Simulation summary

Ta4Mo3 [I4/mmm], Hf-on-Ta substitution (14-fold site), substitution level 1/20; DFT-PBEsol; density of states within about 0.4 eV of the Fermi level: 0.890 states/eV per atom
FeCo3Ga4 [P4/mmm]; AM05; density of states within about 0.4 eV of the Fermi level: 0.692 states/eV per atom; spin polarisation near the Fermi level: -9.51 %; largest spin moment on one atom: 0.237 μB
TiNbCN [I41md], Mo substituting for Nb, 1 in 8; hybrid DFT (HSE06); density of states within about 0.4 eV of the Fermi level: 0.267 states/eV per atom
Sr2Ti2Sb2OF2 [I4/mmm], Sn-on-Sb substitution, substitution level 1/8; rev-vdW-DF2; density of states within about 0.4 eV of the Fermi level: 0.350 states/eV per atom
Nb2Cr [I4/mmm], neutral O interstitial, 27-atom simulation cell; DFT (r2SCAN); density of states within about 0.4 eV of the Fermi level: 0.929 states/eV per atom
AgMnTiS4 [Imma]; DFT-PBEsol; density of states within about 0.4 eV of the Fermi level: 0.498 states/eV per atom; largest spin moment on one atom: 3.010 μB
CaLa4Se5 [I4/m], neutral Ca-on-La antisite, 30-atom simulation cell; hybrid DFT (HSE06); density of states within about 0.4 eV of the Fermi level: 0.368 states/eV per atom
TiMoSe4, nanosheet; DFT-PBEsol; density of states within about 0.4 eV of the Fermi level: 0.626 states/eV per atom
WRh3 [P63/mmc]; DFT (LDA); density of states within about 0.4 eV of the Fermi level: 0.688 states/eV per atom
SrAgSn6 [P4/mmm]; DFT (r2SCAN); density of states within about 0.4 eV of the Fermi level: 0.396 states/eV per atom
Ca3TaNb3N8 [R-3m], P-on-N substitution (3-fold site), 6.25% P-doped; r2SCAN+SOC; density of states within about 0.4 eV of the Fermi level: 0.259 states/eV per atom
Y2Ni4ZnGe3 [C222], Cu-on-Ni substitution (site 2 of 3), substitution level 1/12; DFT-PBEsol; density of states within about 0.4 eV of the Fermi level: 0.629 states/eV per atom
Mg3Pd12Al [P4/mmm], neutral Al-on-Mg antisite (site 2 of 2), 32-atom cell; DFT-PBEsol; density of states within about 0.4 eV of the Fermi level: 0.815 states/eV per atom
MnFe4Co2 [R3m], Zn substituting for Co (site 1 of 2), 25% Zn; DFT-PBEsol (remark: doubtful); density of states within about 0.4 eV of the Fermi level: 1.375 states/eV per atom; spin polarisation near the Fermi level: -5.47 %; net spin moment of the cell: 4.862 μB; largest spin moment on one atom: 1.546 μB
Ti2SiMoC4 [P3m1], neutral Ti-on-Mo antisite (site 2 of 2), 48-atom simulation cell; DFT-PBEsol; density of states within about 0.4 eV of the Fermi level: 0.381 states/eV per atom
Sr2Cu3Ga4Ge [P-4m2], Al substituting for Ge, 1 in 4; r2SCAN+rVV10; density of states within about 0.4 eV of the Fermi level: 0.372 states/eV per atom